formula; symmetry; theory; single-crystal elastic constant C44 [GPa]; single-crystal elastic constant C55 [GPa]; single-crystal elastic constant C66 [GPa]; single-crystal elastic constant C15 [GPa]; single-crystal elastic constant C25 [GPa]; single-crystal elastic constant C35 [GPa]
monoclinic Cu₂HgSiSe₃S; Cm; r²SCAN; 34.9; 35.8; 17.3; -0.3; -0.7; -1.7